According to rev-vdW-DF2, MoCp(CO)2(NO) adsorbed on Mo(110) precovered with 11.4 O per nm² (1.75 nm² cell) (remark: the layer rearranges into a higher form than its reference, and a lower one may exist; the layer has a lower arrangement that the search missed) has a nearest-neighbour distance from adsorbate Mo to surface Mo of 2.93 Å, a minimum adsorbate–surface C–Mo distance of 2.28 Å, a minimum adsorbate–surface O–Mo distance of 2.14 Å, a minimum adsorbate–surface N–Mo distance of 2.00 Å, a maximum Mo-C bond length within the adsorbate of 2.37 Å and a d_max(C-C) within the adsorbate of 1.44 Å.